| compound | case | method | remark | transition level above valence band of monolayer WSe2 (0/-1) [eV] |
|---|---|---|---|---|
| a Se vacancy near the interface of amorphous HfO2 on monolayer WSe2 | 1.6 Å into the monolayer WSe2 from interface 1, at a site bonded to 3 W | TASK | one site in one model; the same calculation in HSE06 missed its lab check | 1.14 |